Calculated properties

formula & system & functional & remark & net Cu growth per cycle (100 °C) [atoms/nm²] \\
\hline
thermal atomic layer deposition of Cu on Cu(111) with Cu(P(CH3)3)(acac) as precursor and Si2H6 as co-reactant & doses: 10 Pa for 2 s then 100 Pa for 10 s, with 5 s purges, acac: acetylacetonate & a mean-field microkinetic model on r2SCAN+rVV10//rev-vdW-DF2 (worse than guessing on published processes) & this model missed its lab check; the model has no sink for the precursor's carbon, so any that stays limits growth; unlimited, CVD-like growth from an endless supply of gas, with solid SiO2 favoured; not yet steady & 1600 \\